- 2×1-reconstructed (100) face of silicon with each row consisting of identically oriented OH–Si–Si–H dimers, band of the O-H stretch of OH bonded to Si (one mode per cell) at the reacting site after the step O-H* + O-MoO2Cl* → (O)2MoO2* + HCl (earlier: MoO2Cl2 binds at O-H and loses Cl as HCl), computational cell 1.2 nm² in area: DFT-PBEsol (remark: not checked against measurements; the product may have lower forms) absolute IR intensity A per cell (E-field perpendicular to the surface) 27 km/mol